{"formula": "VTi14RhLa16Tl16O64", "sg": "P4mm, tetragonal", "xc": "r²SCAN+U+rVV10", "net magnetic moment [μB/atom]": 0.00}
{"formula": "Pd24CuEr4Na3O32", "sg": "Imm2, orthorhombic", "xc": "PBEsol", "remark": "4f moments left out", "net magnetic moment [μB/atom]": 0.00}